transition-state theory on ωB97M-V//r²SCAN+rVV10 predicts that the reaction FC6H4NH2 → C6H5FN* + H* (by N-H scission, opening one of the surface's Si-O bonds) on amorphous SiO2 with a methylated surface, used as a model of SiOCH, having 2.8 Si-CH3 and 1.4 OH per square nanometer (at a gas pressure of 10 Pa, in a 1.45 nm² simulation cell) (remark: r2SCAN+rVV10 missed its lab check on sticking probabilities; one patch of a glass that a learned potential made; the slab may have a lower form) has an Arrhenius activation energy of the reaction from the adsorbed state at 250 °C of 1.40 eV, a log10(k/s⁻¹) from the adsorbed state at 250 °C of -1.3, a log10(k_−1/s⁻¹) for the reverse step at 250 °C of 2.4 and a base-10 logarithm of the per-site forward rate in s⁻¹ at 250 °C, assuming no reverse reaction of -6.2.

transition-state theory on rev-vdW-DF2//r²SCAN+rVV10 gives the reaction HfCp(NMe2)3 → C11H22HfN3* + H* (by C-H scission; HfCp(NMe2)3 = (cyclopentadienyl)tris(dimethylamido)hafnium) at a full inhibitor layer of 1,2,4-triazole (bound by triazole → C2H3N3*; 2.7 per nm²) on W(110) (clean surface) (at a gas pressure of 10 Pa, in a 1.48 nm² simulation cell) (remark: not checked against measurements; with estimated vibrations) an Arrhenius activation energy of the reaction from the adsorbed state at 250 °C of 0.68 eV, a log10(k/s⁻¹) from the adsorbed state at 250 °C of 1.6 and a log10 of the reactive sticking coefficient at 250 °C of -8.2.

transition-state theory on ωB97M-V//r²SCAN+rVV10 gives the reaction [C2H3O2]* + Mo(C6H6)2 → [C2H3O2]Mo(C6H6)* + C6H6 at a full inhibitor layer of acetic acid (bound by AcOH + NH2* → C2H3O2* + NH3; 4.3 per nm²), less one molecule per cell, on a-Si3N4 with 4.3 NH2/nm² and 4.3 NH/nm² (at a gas pressure of 10 Pa, in a 1.16 nm² simulation cell) (remark: not checked against measurements; from a constrained structure, not a true saddle; its edge-sharing tetrahedra may be unusually reactive; one patch of a glass that a learned potential made; the slab has a lower form; the true top may be higher; with estimated vibrations) an Arrhenius activation energy of the reaction from the adsorbed state at 250 °C of 0.75 eV and a log10(k/s⁻¹) from the adsorbed state at 250 °C of 5.0.

transition-state theory on ωB97M-V//r²SCAN+rVV10 gives the reaction O-H* + Hf(MeCp)2Me(OMe) → O-Hf(MeCp)2Me* + MeOH (Hf(MeCp)2Me(OMe) = methoxo(methyl)bis(methylcyclopentadienyl)hafnium) at a full inhibitor layer of bis(dimethylamino)dimethylsilane (bound by SiMe2(NMe2)2 + H* → SiC4H12N* + C2H7N; 1.7 per nm²), less one molecule per cell, on amorphous HfO2 with 6.7 OH per nm² (1.19 nm² cell, gas at 10 Pa) (remark: not checked against measurements; one patch of a glass that a learned potential made; with estimated vibrations) an Arrhenius activation energy of the reaction from the adsorbed state at 250 °C of 1.01 eV, a log10(k/s⁻¹) from the adsorbed state at 250 °C of 0.1 and a log10 of the reactive sticking coefficient at 250 °C of -4.8.